First-principles data

compound & system & method & d(F–In) of the additional bond between the reactants [Å] & Mayer bond order of the additional F–In bond between the two reactants & net Hirshfeld charge on the first reactant moiety [e] \\
\hline
the product complex of the gas-phase ligand exchange WOF4 + In(CH3)3 → WO(CH3)F3 + In(CH3)2F & singlet & ωB97X-V & 2.27 & 0.22 & -0.32 \\